Calculated properties

Task: estimate the DD-PBE0 on HSE06 geometries result for Ti on Mg's site next to interstitial H in MgO (Fm-3m) (charge -1, spin 1, about C3v symmetry, nucleus: Mg with 1 H at 1.79 Å and 6 O at 2.12 to 2.24 Å, 2.84 Å from the atom with the most spin, mean of 3 alike).
Answer: quadrupole coupling eQVzz/h of ²⁵Mg -5.80 MHz and net spin on the atom (in its Voronoi cell) 0.010 electrons

Task: estimate the DD-PBE0 on HSE06 geometries result for Mg on Al's site next to interstitial H in theta-Al2O3 (C2/m) (charge -1, spin 1/2, on the Al site with 6 O at a mean 1.93 Å, about C1 symmetry, nucleus: Mg with 6 O at 1.97 to 2.12 Å, part of the defect, 2.52 Å from the atom with the most spin) (remark: this charge is never the stable one).
Answer: quadrupole coupling eQVzz/h of ²⁵Mg 5.54 MHz and net spin on the atom (in its Voronoi cell) -0.002 electrons